Simulation summary

HSE gives a Se_N center in β-silicon nitride [P6_3/m] (N sublattice position coordinated by 3 Si atoms, mean separation 1.74 Å, total spin magnetization 0 μB (charge state -1), 1 μB (charge state -2), metastable state of the -1 defect) (remark: it has rearranged away from the named sites; one charge is never the lowest (negative U); such values missed their lab check) a full width at half maximum of the emission band at 0 K for hole capture at charge -2 of 0.47 eV.
HSE predicts that an Ir_Si center in alpha-quartz silica [P3_221] (spin magnetic moments of 2 and 1 μB in charge states -3 and -4, respectively) (remark: the spin is unsure; an unsure charge correction; such values missed their lab check) has a full width at half maximum of the emission band at 0 K for hole capture at charge -4 of 0.58 eV.
DD-r2SCAN gives Pd on Si's site in diamond cubic Si [Fd-3m] (net spin 0 μB at charge +2 and 1 μB at charge +1) (remark: such values missed their lab check) an emission bandwidth at 0 K for electron capture by a center of charge +2 of 0.10 eV.
DD-r2SCAN gives Os on Hf's site in monoclinic HfO2 [P21/c] (net spin 2 μB at charge 0 and 1 μB at charge -1) (remark: such values missed their lab check) an emission bandwidth at 0 K for electron capture by a center of charge 0 of 0.53 eV.
r²SCAN predicts that v_Si–v_C in 4H-silicon carbide (Si at the h site, C at the k site, total moment 2 μB for q = 0 and 1 μB for q = -1, metastable geometry for q = -1) (remark: the spin is unsure; such values missed their lab check) has an emission bandwidth at 0 K for electron capture by a center of charge 0 of 0.34 eV and a full width at half maximum of the emission band at 0 K for hole capture at charge -1 of 0.34 eV.
DD-r2SCAN predicts that an As_N center in GaN (gallium nitride) (spin magnetic moments of 1 and 0 μB in charge states +1 and 0, respectively) (remark: such values missed their lab check) has an emission bandwidth at 0 K for electron capture by a center of charge +1 of 0.40 eV.
HISS gives an Ag_Ga center in beta-gallium oxide (6-coordinate Ga site, mean Ga–O bond length 2.00 Å, spin-only moments 1 μB (charge -1) and 0 μB (charge -2)) (remark: the host also self-traps holes; such values missed their lab check) a full width at half maximum of the emission band at 0 K for hole capture at charge -2 of 0.52 eV.
DD-r2SCAN predicts that an Os_Zr center in monoclinic zirconia [P2_1/c] (spin magnetic moments of 1 and 2 μB in charge states +3 and +2, respectively) (remark: such values missed their lab check) has an emission bandwidth at 0 K for electron capture by a center of charge +3 of 0.53 eV.
HISS gives v_O–Sn_In in InGaZnO4 (IGZO) [P2/m] (ordered-cation model, In site coordinated by 6 O at 2.19 Å on average and O site by 3 In and 1 Zn at 2.12 Å on average, total magnetization 1 μB (q = +2) and 0 μB (q = +1)) (remark: one charge is never the lowest (negative U); the pair isn't bound at some charges; such values missed their lab check) a full width at half maximum of the emission band at 0 K for hole capture at charge +1 of 0.48 eV.